Calculated properties

| formula | symmetry | method | result |
|---|---|---|---|
| Ag3Au2In | C2/c | DFT-r2SCAN | unscreened Drude ħω_p 6.69 eV; minimum Drude plasma frequency over polarization directions 6.43 eV; −Re(ε)/Im(ε) at a wavelength of 633 nm 1.4; solar absorptance of an opaque sample 22 %; T_vis of a 10 nm film 36 %; spectral width of the indefinite-permittivity range 0.00 eV |
| Pt3Se4 | #166 | r2SCAN+rVV10 | unscreened Drude ħω_p 3.91 eV; minimum Drude plasma frequency over polarization directions 2.52 eV; −Re(ε)/Im(ε) at a wavelength of 633 nm 0.07; solar absorptance of an opaque sample 41 %; T_vis of a 10 nm film 19 %; ⟨ε_2^inter⟩ (800–2500 nm) 31 |
| Hf2Nb2Al3 | #191 | DFT-r2SCAN | unscreened Drude ħω_p 3.81 eV; minimum Drude plasma frequency over polarization directions 3.66 eV; lowest plasmon frequency 18.44 eV; −Re(ε)/Im(ε) at a wavelength of 633 nm 0.11; solar absorptance of an opaque sample 37 %; T_vis of a 10 nm film 17 % |
| Ca2NiZn2 | C2/m | DFT-r2SCAN | unscreened Drude ħω_p 3.67 eV; minimum Drude plasma frequency over polarization directions 2.86 eV; lowest plasmon frequency 11.22 eV; −Re(ε)/Im(ε) at a wavelength of 633 nm 0.60; solar absorptance of an opaque sample 33 %; T_vis of a 10 nm film 32 % |